formula & space group & system & theory & remark & result \\
\hline
In$_{3}$Sr$_{9}$O$_{2}$ & P$\bar{3}$m1 & v$_{In}$ (q = 0) (site 1 of 2), 28-atom cell, chemical potentials of the pure elements & PET-OMat-S (machine-learned potential) & - & formation energy 1.9 eV \\
Co$_{2}$Rb$_{5}$O$_{4}$ & P$\bar{1}$ & Ir$_{Co}$ (3-fold site), 1 in every 8 substituted & r2SCAN & doubtful & substitution energy 1.7 eV \\
AlMnSi & P4/nmm & (001) surface plane, 5.7 Å thick layer & PBEsol & - & mean distance to the nearest neighbour 2.495 Å; distance between the film's outermost nuclei 3.507 Å; shortest distance between two atoms 2.452 Å \\
NaRbO & P4/nmm & (100) surface plane, 10.1 Å thick layer & WC & - & ionization energy 2.5 eV \\
PbCs$_{2}$Cl$_{2}$At$_{2}$ & I4/mmm & - & HSE06 & - & electron effective mass 0.34 electron masses \\
TaHf$_{2}$Se$_{3}$Te$_{3}$ & P1 & - & rVV10 & - & density of states within about 0.4 eV of the Fermi level 0.424 states/eV per atom \\
CeRuSn & C2/m & (001) surface, 14.4 Å film & N12 & doubtful: it includes the strain energy of another functional's geometry & surface energy 1.3 J/m² \\
CuDySi & P6$_{3}$/mmc & - & PBEsol & - & magnetic moment 1.6 μB per atom \\